## BZT (barium zinc tantalate)
DFT-r2SCAN results
{0001} Wulff area fraction: 5 %

## Sc2GaTe in P63/mmc
r²SCAN+rVV10 results
remark: with most of the surface rearranged
{0001} Wulff area fraction: 0.8 %